DFT results

TaNbAu8Ag2 [P4/mmm], 2 + 2 superlattice; PET-MAD-S 1.6 (machine-learned potential); volume: 17.7 Å³/atom
ordered Sn₀.₅Ge₀.₅S₀.₂₅Se₀.₇₅ [Pm], superlattice, 4/4 stacking; LDA; electron effective mass: 0.26 m_e
Cd₄CoCu₃ [P4/mmm]; PBEsol; volume: 15.2 Å³/atom
ordered CdS₀.₅Se₀.₂₅Te₀.₂₅ [I4̄]; revTPSS; electron effective mass: 0.09 m_e
LuSe [P63/mmc]; r2SCAN; density: 9.475 g/cm³; mean distance to the nearest neighbour: 2.785 Å; lattice constant a: 3.890 Å; lattice constant c: 13.59 Å; mean distance from Lu to its 6 nearest neighbours: 2.817 Å
TlSnBi [P3m1]; PBEsol; density of states within about 0.4 eV of the Fermi level: 0.499 states/eV per atom; highest zone-centre vibration of the computed cell: 85.90 cm⁻¹
Ta₄ReWMnCr [Pmm2], superlattice, 1/1 stacking; LDA; density of states within about 0.4 eV of the Fermi level: 0.606 states/eV per atom
Zr₂Co₂Pd [Immm]; PET-OMat-S (machine-learned potential); elastic Debye temperature: 267.3 K
LaRhBC [P4/nmm]; PET-OMAD-S (machine-learned potential); highest zone-centre vibration of the computed cell: 992.4 cm⁻¹
RbZnAs [P6₃/mmc]; r2SCAN; elastic Debye temperature: 257.3 K
Ni₃GaTe₂, free-standing 2D crystal; HSE06+D3(BJ) (remark: doubtful: it includes the strain energy of another functional's geometry); formation energy: -0.23 eV/atom
CdTiAl2 [P4/mmm]; LDA; density of states within about 0.4 eV of the Fermi level: 0.398 states/eV per atom